First-principles data

HISS gives CsSe3Te (space group P21/c, monoclinic) a computed energy band gap of 1.79 eV. GGA-PBEsol predicts that the (100) surface of Co2Mg3Y2 (space group Cmmm, orthorhombic) (3.7 Å thick film) has a computed energy band gap of 0.00 eV. HSE06 gives SrMg4Ga2 (space group Cmmm) a computed energy band gap of 0.00 eV. rev-vdW-DF2 predicts that an isolated sheet of ordered GaSe0.5S0.5 (space group R3m, rhombohedral) (3 layers thick) has a computed energy band gap of 1.28 eV. HSE12 predicts that an isolated sheet of Bi2Pb2S5 (space group P-3m1, trigonal) (2 layers thick) has a computed energy band gap of 1.48 eV. DD-RSH-CAM gives BeTe2Zn (space group Pmn21, orthorhombic) a computed energy band gap of 2.76 eV. GGA-PBEsol gives the (110) surface of full-Heusler GeRu2Ti (10.6 Å thick film) a computed energy band gap of 0.00 eV. HSE06 predicts that the (100) surface of MoNiP2Sr (space group I-4m2, tetragonal) (5.8 Å thick film) has a computed energy band gap of 0.00 eV.